compound; space group; system; functional; remark; result
CuCNTe; P6₃mc; -; LAK; -; V/N 24.5 Å3/atom
CaCd5As4; P-3m1; -; LDA (VWN); -; density of electronic states g(E) within roughly 0.2 eV on either side of the Fermi level 0.180 states/eV per atom
Sc₃GeN; Pm3̄m; -; HSE06; without LO-TO splitting; top zone-centre optical mode 549 cm-1
ordered In₁.₂₅Ga₀.₂₅Al₀.₅NSb; Pm; -; PET-MAD-S 1.6 (machine-learned potential); without LO-TO splitting; top zone-centre optical mode 682 cm-1
C₂N₄O₄S₃; C2/c; -; rVV10; -; electron effective mass m* 2.88 mₑ
Ta₅V₃N₈; Amm2; -; r2SCAN; -; "density of electronic states g(E) within roughly 0.4 eV on either side of the Fermi level 0.229 states/eV per atom; G_Hill 226.3 GPa; E_Hill 558.1 GPa; Poisson's ratio (Voigt–Reuss–Hill average) 0.233; speed of sound (longitudinal, polycrystalline) 7.278 km s⁻¹; transverse acoustic velocity v_T in polycrystalline form 4.293 km s⁻¹"
Ni6Ga2In; C2/m; on the lattice of Ni6Ga2Al; HSE06; -; density of electronic states g(E) within roughly 0.2 eV on either side of the Fermi level 0.399 states/eV per atom
RhIn₃; Cmcm; -; HSE06; -; density of electronic states g(E) within roughly 0.2 eV on either side of the Fermi level 0.262 states/eV per atom